First-principles data

* Pt4Mg5Ga (C2/m): PBEsol density of states within about 0.4 eV of the Fermi level 0.412 states/eV per atom, energy of mixing from Pt2Mg3 and Pt2Ga3 in the P-3m1 structure -15.33 meV/atom
* Y2LaMg5 (I4/mmm), (100) slab, 10.6 Å film: HSE06 (remark: doubtful: it includes the strain energy of another functional's geometry) surface energy 0.98 J/m2
* Ir4Zr3HfSb4 (P-42m): r2SCAN bulk modulus 151 GPa
* Rb2NaMnO4 (P21/m), (010) surface, 5.9 Å film: r2SCAN ionization energy 3.51 eV
* PtBaP2 (P2/m): optPBE-vdW density of states within about 0.4 eV of the Fermi level 0.129 states/eV per atom
* Zn5Zr2Sc (I4/mmm), (100) slab, 4.4 Å film: PET-MAD-S 1.6 (machine-learned potential) surface energy 1.56 J/m2
* K2ScRuO6 (Fm-3m), La substituting for Sc, 1 in 4: r2SCAN lattice constant a 8.106 Å, mean distance from the doped site to its 6 nearest neighbours 2.250 Å, change in volume per atom 5.907 %
* Cu3AgCa2P4 (P-4m2): r2SCAN (remark: doubtful) extinction coefficient at 589 nm 1.113